According to r2SCAN, TlCo3S5 (C2/m) has a bulk modulus B0 of 76 GPa.